First-principles data

Formula, System, Functional, Remark, Mean Born effective charge Z*_aa of O [e], "avg. O Born effective charge (BEC, bb component) [e]", Average c-axis Born charge of oxygen [e]
"(Y, Nb) co-doped SrZrO₃ perovskite (1 Y and 1 Nb on Zr sites per 8 f.u.)", "minimum-energy configuration among those sampled, fully optimized, P-1 symmetry, a ≤ b ≤ c in pseudocubic notation", PBEsol on r2SCAN+rVV10 geometries, not checked against measurements, -2.79, -2.80, -2.80
RP-structured Ca₄Zr₃O₁₀, "film with -2% equibiaxial strain in the (001) plane, P21/c symmetry, Ruddlesden-Popper prototype cell axes, a ≤ b", PBEsol on r2SCAN+rVV10 geometries, not checked against measurements; the Ruddlesden-Popper cell can't hold tilts that may lower it, -2.70, -2.70, -2.59